Simulation summary

When neutral Ta_i in tetragonal TaP (I41md) (36-atom cell, Ta-rich) is calculated with LDA (remark: doubtful: it includes the strain energy of another functional's geometry), the formation energy is 5.75 eV.
We ran PBEsol on the monoclinic BaBiBO4(110) surface (C2/m) (9.5 Å film) and found that its electron affinity is 2.76 eV.
When the rhombohedral Au4Zn(10-11) surface (R-3m) (7.5 Å film) is calculated with r2SCAN, the surface energy is 0.85 J/m2.
When neutral H_i in monoclinic In5Sn2 (C2/m) (28-atom cell, In-rich) is calculated with PET-OMat-S (machine-learned potential), the formation energy is 0.73 eV.
When a neutral K vacancy in K4AgAuP2 (C2/m) (32-atom cell) is calculated with r2SCAN, the mean outward shift of the defect site's first shell of neighbours is -0.082 Å and the largest shift of a host atom is 0.569 Å.
When monoclinic ordered Na2AgI0.5Cl2.5 (C2/m) is calculated with PBEsol, the shear modulus (Hill average) is 12.03 GPa, the Young's modulus (Hill average) is 32.09 GPa, the highest zone-centre vibration of the computed cell is 206.5 cm⁻¹, the energy of mixing from Na2AgCl3 and Na2AgI3 in the Immm structure is 15.52 meV/atom, the Poisson's ratio (Hill average) is 0.333 and the longitudinal speed of sound in a polycrystal is 3.597 km/s.
When trigonal Co10NiCu (P3m1) is calculated with SOGGA, the density of states within about 0.4 eV of the Fermi level is 0.948 states/eV per atom, the spin polarisation near the Fermi level is -52.16 % and the largest spin moment on one atom is 1.640 μB.
When the monoclinic Pt5PdCu6(001) surface (P2/m) (19.5 Å film) is calculated with PBEsol, the surface energy is 1.72 J/m2.
We ran PBEsol on the tetragonal Hf5Rh4Zn(101) surface (P4/mmm) (12.9 Å film) and found that its density of states within about 0.2 eV of the Fermi level is 0.751 states/eV per atom.
When the tetragonal AuAl(110) surface (I4/mcm) (12.3 Å film) is calculated with r²SCAN+SOC, the work function is 4.37 eV.
When GdSbO4 (P2/c) is calculated with PBEsol, the calculated band gap is 2.16 eV.
We ran r2SCAN on Al_Ge in hexagonal Hf5Ge3 (P63/mcm) (1 in 12) and found that its density of states within about 0.4 eV of the Fermi level is 0.453 states/eV per atom.
We ran PBEsol on the (11-20) surface of HfZr2NbN4 (R3m) (4.8 Å film) and found that its work function is 3.47 eV.
When Mg substituting for Mn in MnCoPd3Ni3 (P4mm) (1 in 4) is calculated with r2SCAN, the density of states within about 0.4 eV of the Fermi level is 0.770 states/eV per atom, the spin polarisation near the Fermi level is -57.99 %, the net spin moment of the cell is 31.52 μB and the largest spin moment on one atom is 3.851 μB.
When neutral Y_i in tetragonal Y2ZrPd9 (P4/mmm) (24-atom cell) is calculated with HSE12s, the density of states within about 0.4 eV of the Fermi level is 0.176 states/eV per atom.
We ran PBEsol on monoclinic TiTlSn (P21/m) and found that its density of states within about 0.4 eV of the Fermi level is 0.603 states/eV per atom.
We ran HSE06 on neutral Al_i in orthorhombic In6AlSb7 (Imm2) (28-atom cell, from the pure elements) (remark: doubtful: it includes the strain energy of another functional's geometry) and found that its formation energy is 2.47 eV.
When rhombohedral LiMnCl3 (R-3) is calculated with LDA, the Poisson's ratio (Hill average) is 0.313, the longitudinal speed of sound in a polycrystal is 4.664 km/s, the transverse speed of sound in a polycrystal is 2.434 km/s and the elastic Debye temperature is 305.8 K.
We ran BEEF-vdW on Pt4CoNiCu8 (P2/m) (remark: doubtful: it includes the strain energy of another functional's geometry) and found that its formation energy is -0.02 eV/atom.
We ran r2SCAN on the rhombohedral PtNi2Si3(11-20) surface (R3m) (3.7 Å film) and found that its density of states within about 0.2 eV of the Fermi level is 0.629 states/eV per atom.
We ran HISS+SOC on the monoclinic Na2HOBr(010) surface (P21/m) (3.7 Å film) (remark: doubtful: it includes the strain energy of another functional's geometry) and found that its surface energy is 0.25 J/m2.
We ran HSE06 on the orthorhombic GaTaO4(010) surface (Pbcn) (11.6 Å film) and found that its ionization energy is 8.10 eV.
When a neutral Co vacancy in RhCo2Ni3Al6 (P4/mmm) (48-atom cell, from the pure elements) is calculated with PBEsol, the formation energy is 1.18 eV.
We ran r2SCAN on tetragonal GeSc2Te4 (I-4m2) and found that its lattice constant a is 5.907 Å, its lattice constant c is 11.70 Å, its density is 5.472 g/cm³, its mean distance to the nearest neighbour is 2.906 Å and its mean distance from Sc to its 6 nearest neighbours is 2.935 Å.